Computed values

Formula & Symmetry & Case & Method & Remark & Result \\
\hline
cubic francium astatide & Pm3̄m, #221 & (1 1 0) facet, d_slab = 13.2 Å & TASK & - & ionisation energy 4.87 eV \\
wolframite-type indium vanadate & - & P substitutional on O (2-fold site), doped with 3.12% phosphorus & r²SCAN & - & average nearest-neighbor distance at the doped site 1.634 Å \\
tetragonal Co₂CaBP & I4mm, #107 & Mn substitutional on Co, sublattice concentration 1/10 & optPBE-vdW & doubtful: it includes the strain energy of another functional's geometry & substitution energy 0.25 eV \\
monoclinic Al₃Ga₈ & C2/m, #12 & (1 0 0) facet, d_slab = 12.8 Å & PBEsol+SOC & - & theoretical Eg 0.00 eV \\
orthorhombic Zn₃S₂Se & Cmc2₁, #36 & (1 1 0) facet, d_slab = 3.8 Å & HSE & - & surface energy per unit area 0.30 J m⁻² \\
orthorhombic gallium vanadate & Cmcm, #63 & (1 1 0) facet, d_slab = 4.6 Å & r²SCAN+rVV10 & - & surface energy per unit area 0.91 J m⁻² \\
tetragonal Zn₈Rh & I4/mmm, #139 & (1 0 0) facet, d_slab = 8.2 Å & r²SCAN & - & average nearest-neighbor distance ⟨dNN⟩ 2.603 Å; film thickness measured between the outermost atomic centers 6.879 Å; shortest interatomic distance 2.569 Å \\
rhombohedral HgMgS₂ & R3̄m, #166 & (112̄0) facet, d_slab = 3.9 Å & GGA-PBEsol & - & ionisation energy 6.23 eV \\
CaMo6Te6 & P-6 & - & vdW-DF3-opt1 & - & theoretical HOMO-LUMO energy gap ΔEHL 0.000 eV \\
orthorhombic HRhS₂ & Pmn2₁, #31 & 2D sheet, number of layers: 3 & LDA & - & ionisation energy 5.47 eV \\
rhombohedral SnLiAs & R3̄m, #166 & neutral Sn vacancy, pure-element reservoirs, 24-atom supercell & TPSS & doubtful & defect formation energy 1.47 eV \\
cubic FeTa & Pm3̄m, #221 & - & GGA-PBEsol & - & density of states within about 0.4 eV of the Fermi energy 0.818 states/eV per atom; near-EF spin polarization 56.88 %; largest on-site spin moment 1.092 Bohr magnetons \\
Ti2VC2 & C2/m & - & GGA-PBEsol & - & density of states within about 0.2 eV of the Fermi energy 0.596 states/eV per atom; VRH shear modulus G 121.3 GPa; VRH Young's modulus 303.8 GPa; Poisson's ratio (Voigt–Reuss–Hill average) 0.252; longitudinal wave speed cL in a polycrystal 8.521 km/s; speed of sound (shear waves, polycrystal) 4.906 km/s \\
NbFe3Ga2 & P-3m1 & - & GGA-PBEsol & - & formation energy -0.26 eV atom⁻¹ \\
trigonal Al₃AuPt₂Zr₃ & P31m, #157 & neutral Au-on-Al antisite defect, simulation box of 54 atoms & BLYP & - & density of states within about 0.4 eV of the Fermi energy 0.572 states/eV per atom \\
monoclinic Al₈IrCu₇O₁₆ & P2/m, #10 & far configuration & HSE & - & theoretical largest eigenvalue gap in the neighborhood of the Fermi level 1.053 eV; theoretical HOMO-LUMO energy gap ΔEHL 0.294 eV; net spin magnetic moment per cell 4 Bohr magnetons; largest on-site spin moment 0.879 Bohr magnetons \\